With r²SCAN+rVV10, we obtain for bis(cyclopentadienyl)dimethylhafnium adsorbed on a full inhibitor layer of trimethoxy(propyl)silane (bound by Si(nPr)(OMe)3 + H* → SiC5H13O2* + CH4O; 2.8 per nm²), less one molecule per cell, on a-SiO2 slab with 4.1 surface OH per nm² (1.45 nm² supercell) (remark: not checked against measurements; one patch of a glass that a learned potential made; the slab has a lower form) a molecular adsorption energy (negative if bound) of -0.77 eV.